At the r²SCAN level, Sc on Hf's site next to interstitial Cu in monoclinic HfO2 (space group P21/c) (charge -2, atom: Cu with 4 O at 1.94 to 2.43 Å, 1 Sc at 2.55 Å and 4 Hf at 2.55 to 2.84 Å, part of the defect) shows a ground-state Bader charge of Cu of -0.02 e.